First-principles data

crystal  system  functional  remark  ¹⁷O C_Q [MHz]  electric-field-gradient (EFG) asymmetry η
amorphous In-Ga-Zn oxide (In:Ga:Zn = 2:1:3)  O atom (bonded to 1 In and 3 Zn; 3.67 Å from the defect) at an O vacancy holding two H (charge 0; as two H on metals; the missing O was bonded to 4 In; nearest metals In at 2.2 Å, In at 2.3 Å, In at 2.4 Å, In at 2.8 Å and Zn at 3.0 Å)  DFT (r2SCAN)  such values missed their lab check; a learned potential made the glass  -2.66  0.43
amorphous In-Ga-Zn oxide (In:Ga:Zn = 2:3:1)  O atom (bonded to 1 In, 2 Ga and 1 Zn; to 1 In, 1 Ga and 1 Zn without the defect; 3.75 Å from the defect) at interstitial H (charge -1; as a hydroxyl; nearest metals Ga at 2.6 Å, Ga at 2.6 Å, Ga at 2.8 Å, Ga at 3.4 Å and Zn at 3.4 Å)  DFT (r2SCAN)  such values missed their lab check; a learned potential made the glass; it may ionize in a larger cell; metals trap two of the electrons, and in HSE06 such forms are almost never as stable as charge +1; the sign means little, as η is near 1  -3.00  0.94